Computed values

r2SCAN-L run on NbTaSiGe (space group Pmm2, #25) finished: ΔE_f = -0.18 eV/atom
r²SCAN run on TaSeS (space group P2/m, #10) (remark: doubtful: it includes the strain energy of another functional's geometry) finished: ΔE_f = -1.05 eV/atom
TM run on InSc2YN4 (space group R3m, #160) finished: ΔE_f = -1.41 eV/atom
GGA-PBEsol run on ZnCaGeH (space group P4/nmm, #129) finished: ΔE_f = -0.44 eV/atom
mBEEF run on Rh2Sb (space group P63/mmc, #194) (remark: doubtful: it includes the strain energy of another functional's geometry) finished: ΔE_f = -0.16 eV/atom
PET-OMat-S (machine-learned potential) run on Zn4W2Ti3Sc3 (space group I4/mmm, #139) finished: ΔE_f = -0.10 eV/atom
SCAN+rVV10 run on MnRb2Cl5Br (space group I4mm, #107) (remark: doubtful: it includes the strain energy of another functional's geometry) finished: ΔE_f = -1.75 eV/atom
PET-OMat-S (machine-learned potential) run on Cu2PbSrP2 (space group P-3m1, #164) finished: ΔE_f = -0.44 eV/atom
MS2 run on AuCs2H5 (space group I4mm, #107) finished: ΔE_f = -0.17 eV/atom
r²SCAN run on Al4In2N3As3 (space group P3m1, #156) finished: ΔE_f = -0.40 eV/atom
OFR2 run on AgCd2GaSe4 (space group I-42m) finished: ΔE_f = -0.57 eV/atom
rVV10 run on AuYTe2 (space group R3m) finished: ΔE_f = -0.69 eV/atom
WC run on HgS (space group P42/mnm) (remark: doubtful: it includes the strain energy of another functional's geometry) finished: ΔE_f = -0.17 eV/atom; vs lab value: HgS (phase not stated): formation enthalpy -58.2 kJ/mol, or -0.302 eV/atom (298 K)
HSE run on HfTaTi2N4 (space group Pmm2) finished: ΔE_f = -1.57 eV/atom
HSE run on BaTiAs2O8 (space group P-3m1) finished: ΔE_f = -2.16 eV/atom
GAM run on TaRu5Si4 (space group P4/mmm) finished: ΔE_f = -1.10 eV/atom
HSE run on CdNaSb (space group P63/mmc, #194) finished: ΔE_f = -0.35 eV/atom
r²SCAN run on Tl3SeCl (space group C2/m, #12) (remark: doubtful: it includes the strain energy of another functional's geometry) finished: ΔE_f = -0.69 eV/atom
revTPSS run on Ta2MoW5 (space group P-4m2) finished: ΔE_f = -0.10 eV/atom
LAK run on Cr5W3 (space group P4/mmm, #123) (remark: doubtful: it includes the strain energy of another functional's geometry) finished: ΔE_f = 0.41 eV/atom
r2SCAN+SOC run on PtAl3Mo4 (space group Cmm2, #35) finished: ΔE_f = -0.24 eV/atom
HSE run on Ni2LuMgP2 (space group P-3m1, #164) finished: ΔE_f = -0.98 eV/atom
GGA-PBEsol run on Au2Ge2BiSb (space group Pm, #6) finished: ΔE_f = 0.03 eV/atom
LAK run on Mg2NiCu3 (space group R-3m) finished: ΔE_f = -0.09 eV/atom
r2SCAN+D3(BJ) run on AgSCO3F3 (space group R-3, #148) finished: ΔE_f = -1.35 eV/atom
mBEEF run on In2Cu (space group P4/nmm, #129) (remark: doubtful: it includes the strain energy of another functional's geometry) finished: ΔE_f = 0.03 eV/atom
r2SCAN+D3(BJ) run on Zn2Rb3KSe4 (space group Cm, #8) finished: ΔE_f = -1.23 eV/atom
BLYP run on AuPN2 (space group I-42d) finished: ΔE_f = 0.27 eV/atom
rSCAN run on CdRbP (space group P4/nmm, #129) (remark: doubtful: it includes the strain energy of another functional's geometry) finished: ΔE_f = -0.44 eV/atom
HSE run on YNi2Ga4 (space group I4/mmm) finished: ΔE_f = -0.38 eV/atom
HSE06+D3(BJ) run on Re3S5Se (space group P3m1) finished: ΔE_f = -0.36 eV/atom
LDA run on NiPtRu2 (space group P4mm, #99) (remark: doubtful: it includes the strain energy of another functional's geometry) finished: ΔE_f = 0.04 eV/atom